{"compound": "Zr7N6Cl2", "space_group": "P-3m1", "system": "spin-orbit: if heavy", "method": "r2SCAN", "resistivity at 300 K of a square wire 8 nm wide in r2SCAN, with any correction for spin-orbit coupling [μΩ cm]": 63.2}
{"compound": "LiY2Mg2AlB12", "space_group": "Pmm2", "system": "spin-orbit: if heavy", "method": "r2SCAN", "resistivity at 300 K of a square wire 8 nm wide in r2SCAN, with any correction for spin-orbit coupling [μΩ cm]": 16.0}
{"compound": "TiCo4Be3", "space_group": "P4/mmm", "system": "spin-orbit: if heavy", "method": "r2SCAN", "resistivity at 300 K of a square wire 8 nm wide in r2SCAN, with any correction for spin-orbit coupling [μΩ cm]": 13.6}
{"compound": "Al3Be17Co4", "space_group": "P-43m", "system": "spin-orbit: if heavy", "method": "r2SCAN", "resistivity at 300 K of a square wire 8 nm wide in r2SCAN, with any correction for spin-orbit coupling [μΩ cm]": 48.7}
{"compound": "Ca2Na2N", "space_group": "R-3m", "method": "r2SCAN", "resistivity at 300 K of a square wire 8 nm wide in r2SCAN, with any correction for spin-orbit coupling [μΩ cm]": 14.9, "Drude lifetime of the electrons at 300 K in r2SCAN, with any correction for spin-orbit coupling [fs]": 45.9, "phonon-limited resistivity at 77 K by Ziman's formula in r2SCAN, with any correction for spin-orbit coupling [μΩ cm]": 1.06, "plasma energy in r2SCAN, with any correction for spin-orbit coupling [eV]": 4.05, "rise of the phonon-limited resistivity with temperature at 300 K in r2SCAN, with any correction for spin-orbit coupling [% per K]": 0.368, "ratio of the highest to the lowest resistivity by direction": 353.86}
{"compound": "vanadium nitride", "space_group": "P6_3/mmc", "system": "spin-orbit: if heavy", "method": "r2SCAN", "resistivity at 300 K of a square wire 8 nm wide in r2SCAN, with any correction for spin-orbit coupling [μΩ cm]": 33.1}
{"compound": "Be5Ti4Si3", "space_group": "P2", "method": "r2SCAN", "resistivity at 300 K of a square wire 8 nm wide in r2SCAN, with any correction for spin-orbit coupling [μΩ cm]": 42.5, "Drude lifetime of the electrons at 300 K in r2SCAN, with any correction for spin-orbit coupling [fs]": 37.2, "phonon-limited resistivity at 77 K by Ziman's formula in r2SCAN, with any correction for spin-orbit coupling [μΩ cm]": 0.89, "plasma energy in r2SCAN, with any correction for spin-orbit coupling [eV]": 2.62, "rise of the phonon-limited resistivity with temperature at 300 K [% per K]": 0.455, "ratio of the highest to the lowest resistivity by direction in r2SCAN, with any correction for spin-orbit coupling": 1.31}
{"compound": "C15 Be2Cu", "system": "spin-orbit: if heavy", "method": "r2SCAN", "resistivity at 300 K of a square wire 8 nm wide in r2SCAN, with any correction for spin-orbit coupling [μΩ cm]": 22.2}
{"compound": "Cu2CaNaH6", "space_group": "P4/mmm", "method": "r2SCAN", "resistivity at 300 K of a square wire 8 nm wide in r2SCAN, with any correction for spin-orbit coupling [μΩ cm]": 21.0, "Drude lifetime of the electrons at 300 K in r2SCAN, with any correction for spin-orbit coupling [fs]": 21.5, "phonon-limited resistivity at 77 K by Ziman's formula in r2SCAN, with any correction for spin-orbit coupling [μΩ cm]": 0.47, "plasma energy in r2SCAN, with any correction for spin-orbit coupling [eV]": 4.84, "rise of the phonon-limited resistivity with temperature at 300 K [% per K]": 0.729, "ratio of the highest to the lowest resistivity by direction in r2SCAN, with any correction for spin-orbit coupling": 1.13}
{"compound": "Mg2AlB4O", "space_group": "R-3m", "method": "r2SCAN", "resistivity at 300 K of a square wire 8 nm wide in r2SCAN, with any correction for spin-orbit coupling [μΩ cm]": 10.3, "Drude lifetime of the electrons at 300 K in r2SCAN, with any correction for spin-orbit coupling [fs]": 48.0, "phonon-limited resistivity at 77 K by Ziman's formula [μΩ cm]": 0.11, "plasma energy in r2SCAN, with any correction for spin-orbit coupling [eV]": 4.10, "rise of the phonon-limited resistivity with temperature at 300 K in r2SCAN, with any correction for spin-orbit coupling [% per K]": 0.621, "ratio of the highest to the lowest resistivity by direction in r2SCAN, with any correction for spin-orbit coupling": 1183.47}
{"compound": "Sc4SiSe3", "space_group": "I4/mmm", "method": "r2SCAN", "resistivity at 300 K of a square wire 8 nm wide in r2SCAN, with any correction for spin-orbit coupling [μΩ cm]": 31.0, "Drude lifetime of the electrons at 300 K [fs]": 12.3, "phonon-limited resistivity at 77 K by Ziman's formula in r2SCAN, with any correction for spin-orbit coupling [μΩ cm]": 2.84, "plasma energy in r2SCAN [eV]": 4.13, "rise of the phonon-limited resistivity with temperature at 300 K in r2SCAN, with any correction for spin-orbit coupling [% per K]": 0.378, "ratio of the highest to the lowest resistivity by direction in r2SCAN, with any correction for spin-orbit coupling": 1.87}
{"compound": "PdRhMg4", "space_group": "I422", "system": "spin-orbit: if heavy", "method": "r2SCAN", "resistivity at 300 K of a square wire 8 nm wide in r2SCAN, with any correction for spin-orbit coupling [μΩ cm]": 19.9}
{"compound": "Sc2B3O", "space_group": "R-3m", "system": "spin-orbit: if heavy", "method": "r2SCAN", "resistivity at 300 K of a square wire 8 nm wide in r2SCAN, with any correction for spin-orbit coupling [μΩ cm]": 30.4}
{"compound": "MoNb3N4", "space_group": "P-6m2", "system": "spin-orbit: if heavy", "method": "r2SCAN", "resistivity at 300 K of a square wire 8 nm wide in r2SCAN, with any correction for spin-orbit coupling [μΩ cm]": 30.0}
{"compound": "La2Li2Se3", "space_group": "R-3m", "system": "spin-orbit: if heavy", "method": "r2SCAN", "resistivity at 300 K of a square wire 8 nm wide in r2SCAN, with any correction for spin-orbit coupling [μΩ cm]": 58.3}
{"compound": "AlZn5Nb2", "space_group": "P4/mmm", "system": "spin-orbit: if heavy", "method": "r2SCAN", "resistivity at 300 K of a square wire 8 nm wide in r2SCAN, with any correction for spin-orbit coupling [μΩ cm]": 30.2}
{"compound": "Ti7B10N2", "space_group": "R-3m", "method": "r2SCAN", "resistivity at 300 K of a square wire 8 nm wide in r2SCAN, with any correction for spin-orbit coupling [μΩ cm]": 44.8, "Drude lifetime of the electrons at 300 K in r2SCAN, with any correction for spin-orbit coupling [fs]": 23.9, "phonon-limited resistivity at 77 K by Ziman's formula in r2SCAN, with any correction for spin-orbit coupling [μΩ cm]": 0.94, "plasma energy in r2SCAN, with any correction for spin-orbit coupling [eV]": 3.11, "rise of the phonon-limited resistivity with temperature at 300 K [% per K]": 0.492, "ratio of the highest to the lowest resistivity by direction in r2SCAN, with any correction for spin-orbit coupling": 1.48}
{"compound": "V2MgB6", "space_group": "R-3m", "system": "spin-orbit: if heavy", "method": "r2SCAN", "resistivity at 300 K of a square wire 8 nm wide in r2SCAN, with any correction for spin-orbit coupling [μΩ cm]": 50.0}
{"compound": "Al3AgNaSi", "space_group": "P4/nmm", "system": "spin-orbit: if heavy", "method": "r2SCAN", "resistivity at 300 K of a square wire 8 nm wide in r2SCAN, with any correction for spin-orbit coupling [μΩ cm]": 27.0}
{"compound": "Rh2NiY3", "space_group": "Pnma", "method": "r2SCAN", "resistivity at 300 K of a square wire 8 nm wide in r2SCAN, with any correction for spin-orbit coupling [μΩ cm]": 59.8, "Drude lifetime of the electrons at 300 K in r2SCAN, with any correction for spin-orbit coupling [fs]": 14.7, "phonon-limited resistivity at 77 K by Ziman's formula in r2SCAN, with any correction for spin-orbit coupling [μΩ cm]": 8.83, "plasma energy in r2SCAN, with any correction for spin-orbit coupling [eV]": 2.71, "rise of the phonon-limited resistivity with temperature at 300 K in r2SCAN, with any correction for spin-orbit coupling [% per K]": 0.348, "ratio of the highest to the lowest resistivity by direction in r2SCAN, with any correction for spin-orbit coupling": 1.31}
{"compound": "Ru2Si", "space_group": "I4/mmm", "system": "spin-orbit: if heavy", "method": "r2SCAN", "resistivity at 300 K of a square wire 8 nm wide in r2SCAN, with any correction for spin-orbit coupling [μΩ cm]": 28.2}
{"compound": "BeTi2B3", "space_group": "Imma", "system": "spin-orbit: if heavy", "method": "r2SCAN", "resistivity at 300 K of a square wire 8 nm wide in r2SCAN, with any correction for spin-orbit coupling [μΩ cm]": 25.5}
{"compound": "RuRh3In4", "space_group": "R3", "method": "r2SCAN", "resistivity at 300 K of a square wire 8 nm wide in r2SCAN, with any correction for spin-orbit coupling [μΩ cm]": 67.4, "Drude lifetime of the electrons at 300 K [fs]": 12.1, "phonon-limited resistivity at 77 K by Ziman's formula in r2SCAN, with any correction for spin-orbit coupling [μΩ cm]": 10.10, "plasma energy in r2SCAN [eV]": 2.79, "rise of the phonon-limited resistivity with temperature at 300 K in r2SCAN, with any correction for spin-orbit coupling [% per K]": 0.349, "ratio of the highest to the lowest resistivity by direction in r2SCAN, with any correction for spin-orbit coupling": 1.32}
{"compound": "Al5CoY", "space_group": "P4/mmm", "system": "spin-orbit: if heavy", "method": "r2SCAN", "resistivity at 300 K of a square wire 8 nm wide in r2SCAN, with any correction for spin-orbit coupling [μΩ cm]": 20.4}
{"compound": "Zr4C3", "space_group": "C2/c", "system": "spin-orbit: if heavy", "method": "r2SCAN", "resistivity at 300 K of a square wire 8 nm wide in r2SCAN, with any correction for spin-orbit coupling [μΩ cm]": 44.6}
{"compound": "CoNi5S4", "space_group": "C2", "system": "spin-orbit: if heavy", "method": "r2SCAN", "resistivity at 300 K of a square wire 8 nm wide in r2SCAN, with any correction for spin-orbit coupling [μΩ cm]": 45.3}
{"compound": "Mg3B5C", "space_group": "Amm2", "system": "spin-orbit: if heavy", "method": "r2SCAN", "resistivity at 300 K of a square wire 8 nm wide in r2SCAN, with any correction for spin-orbit coupling [μΩ cm]": 18.3}
{"compound": "Al2B3", "space_group": "R-3m", "method": "r2SCAN", "resistivity at 300 K of a square wire 8 nm wide in r2SCAN, with any correction for spin-orbit coupling [μΩ cm]": 15.8, "Drude lifetime of the electrons at 300 K in r2SCAN, with any correction for spin-orbit coupling [fs]": 12.9, "phonon-limited resistivity at 77 K by Ziman's formula in r2SCAN, with any correction for spin-orbit coupling [μΩ cm]": 0.42, "plasma energy in r2SCAN, with any correction for spin-orbit coupling [eV]": 7.50, "rise of the phonon-limited resistivity with temperature at 300 K in r2SCAN, with any correction for spin-orbit coupling [% per K]": 0.486, "ratio of the highest to the lowest resistivity by direction in r2SCAN, with any correction for spin-orbit coupling": 1.75}
{"compound": "Ti3GaC2", "space_group": "P63/mmc", "system": "spin-orbit: if heavy", "method": "r2SCAN", "resistivity at 300 K of a square wire 8 nm wide in r2SCAN, with any correction for spin-orbit coupling [μΩ cm]": 25.4}
{"compound": "Tc2VNb", "space_group": "Fm-3m", "system": "spin-orbit: if heavy", "method": "r2SCAN", "resistivity at 300 K of a square wire 8 nm wide in r2SCAN, with any correction for spin-orbit coupling [μΩ cm]": 31.2}
{"compound": "AlNb2Sc2C3", "space_group": "P6_3/mmc", "system": "spin-orbit: if heavy", "method": "r2SCAN", "resistivity at 300 K of a square wire 8 nm wide in r2SCAN, with any correction for spin-orbit coupling [μΩ cm]": 49.4}
{"compound": "Mg12Sc2N3", "space_group": "P-3m1", "system": "spin-orbit: if heavy", "method": "r2SCAN", "resistivity at 300 K of a square wire 8 nm wide in r2SCAN, with any correction for spin-orbit coupling [μΩ cm]": 18.3}